Within harmonic transition-state theory on r2SCAN+rVV10//rev-vdW-DF2, the CH₃OH* + F* → CH₃O* + HF* step on the (100) surface of Ir (remark: the same calculation in rev-vdW-DF2 missed its lab check on barriers) is found to have a log10 kb (s⁻¹ per site, unit coverages) at 300 °C of 11.6.
Within harmonic transition-state theory on RPBE//rev-vdW-DF2, dissociation of adsorbed HCOOH into adsorbed HCO and OH on Ru(101̄5) with 1.8 ethylbenzene (PhEt) molecules per nm² already adsorbed (1.69 nm² cell, PhEt: ethylbenzene) is found to have a log10 kb (s⁻¹ per site, unit coverages) at 300 °C of -0.3.
the surface reaction CO₂_ads → CO_ads + O_ads on single-crystal Rh(100) was studied in harmonic transition-state theory on RPBE//rev-vdW-DF2, where its log10 kb (s⁻¹ per site, unit coverages) at 300 °C equals 3.7 and its log10 γ at 300 °C, γ = reaction probability per gas-surface collision equals -8.7.
Within harmonic transition-state theory on optB88-vdW//rev-vdW-DF2, SiH₂Cl₂* dissociating into SiHCl₂* and H* on Ru/Si-terminated RuSi (CsCl type) (110) precovered with 3.1 PF₃ per square nanometre (0.97 nm² of surface per periodic cell) (remark: the same calculation in rev-vdW-DF2 missed its lab check on clean surfaces' barriers) is found to have a log10 kb (s⁻¹ per site, unit coverages) at 300 °C of 8.3 and a log10 of the unblocked reaction probability per gas-surface encounter at 300 °C (no blocking by the layer) of 0.0.
Within harmonic transition-state theory on rev-vdW-DF2, the reaction AlCpCl* → AlCl* + (Cp)* on Al-terminated NiAl(100) (remark: this method missed its lab check on barriers) is found to have a log10 kb (s⁻¹ per site, unit coverages) at 300 °C of -2.8.
Within harmonic transition-state theory on optB88-vdW//rev-vdW-DF2, the reaction AlCpI2* → AlI2* + (Cp)* on Al/Cu-terminated η2-CuAl(001) (axes b < c < a) (remark: the same calculation in rev-vdW-DF2 missed its lab check on barriers) is found to have a log10 kb (s⁻¹ per site, unit coverages) at 300 °C of 4.4 and a log10 γ at 300 °C, γ = reaction probability per gas-surface collision of 0.0.
the dissociation of adsorbed HCOOH into adsorbed COOH and H on F-precovered Mo(321) (10.8 F atoms per nm²) (1.11 nm² of surface per periodic cell) was studied in harmonic transition-state theory on rev-vdW-DF2 (remark: this method missed its lab check on clean surfaces' barriers; the layer rearranges into a higher form than its reference, and a lower one may exist), where its log10 kb (s⁻¹ per site, unit coverages) at 300 °C equals 6.6.
the elementary step SiH₃Cl* → SiH₃* + Cl* on the Si termination of Mo₃Si(110) at 7.4 nm⁻² Br precoverage (1.35 nm² of surface per periodic cell) was studied in harmonic transition-state theory on optB88-vdW//rev-vdW-DF2 (remark: the same calculation in rev-vdW-DF2 missed its lab check on clean surfaces' barriers; the layer rearranges into a higher form than its reference, and a lower one may exist; an adsorbed state may be short-lived), where its log10 kb (s⁻¹ per site, unit coverages) at 300 °C equals 12.0.
the elementary step SiI₄* → SiI₃* + I* at the Co/Si-terminated (110) surface of CoSi₂ was studied in harmonic transition-state theory on RPBE//rev-vdW-DF2, where its log10 kb (s⁻¹ per site, unit coverages) at 300 °C equals 0.4 and its log10 γ at 300 °C, γ = reaction probability per gas-surface collision equals -6.4.
Within harmonic transition-state theory on r2SCAN+rVV10//rev-vdW-DF2, the surface reaction WO₂Cl₂(ads) + AlH₂(ads) → AlH₂Cl(ads) + WO₂Cl(ads) on W(110) (remark: the same calculation in rev-vdW-DF2 missed its lab check on barriers; an earlier saddle may be higher) is found to have a log10 kb (s⁻¹ per site, unit coverages) at 300 °C of 3.2.
Within harmonic transition-state theory on r2SCAN+rVV10//rev-vdW-DF2, the elementary step SiH₃Cl(ads) → SiH₂Cl(ads) + H(ads) on NiSi(111) terminated by both Ni and Si, at a 1-dimethylamino-2-propoxide precoverage of 1.9 nm⁻² (1.54 nm² cell, dmap: 1-dimethylamino-2-propoxide) (remark: the same calculation in rev-vdW-DF2 missed its lab check on clean surfaces' barriers; the layer rearranges into a lower form than its reference; the layer has a lower arrangement that the search missed) is found to have a log10 kb (s⁻¹ per site, unit coverages) at 300 °C of 3.2.
the dissociation of adsorbed SiH₂I₂ into adsorbed SiH₂I and I on Co/Si-terminated CoSi(100) with 8.5 preadsorbed Cl atoms per nm² (1.17 nm² of surface per periodic cell) was studied in harmonic transition-state theory on r2SCAN+rVV10//rev-vdW-DF2 (remark: the same calculation in rev-vdW-DF2 missed its lab check on clean surfaces' barriers; the surface itself rearranges; the layer rearranges into a higher form than its reference, and a lower one may exist; the saddle has no imaginary mode on a rigid slab; the barrier may be too low, as DFT didn't follow the whole path; the slab's lower magnetic state isn't used), where its log10 kb (s⁻¹ per site, unit coverages) at 300 °C equals 0.4.
Within harmonic transition-state theory on RPBE//rev-vdW-DF2, Ni(CO)₄* dissociation to Ni(CO)₃* and CO* on the Si-terminated NiSi₂(111) surface at a precoverage of 15.6 Ni nm⁻² (1.15 nm² of surface per periodic cell) (remark: the saddle is mainly another motion than the bond's breaking) is found to have a log10 kb (s⁻¹ per site, unit coverages) at 300 °C of -12.1 and a log10 γ at 300 °C, γ = reaction probability per gas-surface collision of -7.5.
Within harmonic transition-state theory on rev-vdW-DF2, the reaction Ta(CH3)2(NH3)Cl2* → Ta(CH3)(NH3)Cl2* + CH3* on N-terminated ε-TaN(10-11) (remark: this method missed its lab check on barriers) is found to have a log10 kb (s⁻¹ per site, unit coverages) at 300 °C of 0.2.
the reaction Hf(NH3)CpCl3* → Hf(NH3)CpCl2* + Cl* on Hf/N-terminated HfN(100) was studied in harmonic transition-state theory on optB88-vdW//rev-vdW-DF2 (remark: the same calculation in rev-vdW-DF2 missed its lab check on barriers), where its log10 kb (s⁻¹ per site, unit coverages) at 300 °C equals 12.8.
the reaction Al(CH3)3* + CoCl2* → Al(CH3)3Cl* + CoCl* on Co(0001) was studied in harmonic transition-state theory on optB88-vdW//rev-vdW-DF2 (remark: the same calculation in rev-vdW-DF2 missed its lab check on barriers; a bond is so stretched that an adsorbate may be little more than its pieces; only an estimate, as no saddle converged; a reactant or product has no intact minimum), where its log10 kb (s⁻¹ per site, unit coverages) at 300 °C equals -2.5.